Crystal, Space group, System, Method, Result
rhombohedral GaZn2Ag(11-20) surface, R3m, 4.4 Å film, r²SCAN, N(E) within ~0.2 eV of E_F 0.345 states/eV per atom
Au2Ag6Sb, Immm, "(010) surface, 13.0 Å film", PBEsol, N(E) within ~0.2 eV of E_F 0.325 states/eV per atom
tetragonal Mo4Ta5(1 0 0) surface, I4/mmm, 14.5 Å film, r²SCAN, N(E) within ~0.2 eV of E_F 0.760 states/eV per atom
tetragonal Ga2Sc4O(1 0 0) surface, I4/mmm, 8.4 Å film, r2SCAN+D3(BJ)-ATM, N(E) within ~0.2 eV of E_F 0.692 states/eV per atom
hexagonal HfN(10-10) surface, P6_3/mmc, 5.4 Å film, rev-vdW-DF2, N(E) within ~0.2 eV of E_F 0.478 states/eV per atom
cubic IrVNbTi, F-43m, -, SOGGA, N(E) within ~0.2 eV of E_F 0.662 states/eV per atom; ⟨v_F⟩ 4.142 10⁵ m/s
orthorhombic AuNi2La2(1 1 0) surface, Cmmm, 11.3 Å film, r²SCAN, N(E) within ~0.2 eV of E_F 0.812 states/eV per atom
hexagonal FeTaGe, P6_3mc, -, r²SCAN, N(E) within ~0.2 eV of E_F 0.321 states/eV per atom; electron spin polarization in an energy window around E_F -26.30 %; maximum spin magnetic moment on a single atom 1.870 μB
orthorhombic Cu6Au5Ni(0 1 0) surface, Cmmm, 17.5 Å film, PBEsol, N(E) within ~0.2 eV of E_F 0.298 states/eV per atom
AuAg3, Cmcm, "(001) surface, 9.4 Å film", BLYP, N(E) within ~0.2 eV of E_F 0.228 states/eV per atom
hexagonal Zr6GeSb2, P-62m, -, PBEsol, N(E) within ~0.2 eV of E_F 0.445 states/eV per atom; G_Hill 62.74 GPa; Hill Young's modulus E_H 161.4 GPa; second-order elastic constant C11 213.1 GPa; second-order elastic constant C12 97.02 GPa; second-order elastic constant C13 82.63 GPa
In3GaTe4, R-3m, -, HISS, N(E) within ~0.2 eV of E_F 0.324 states/eV per atom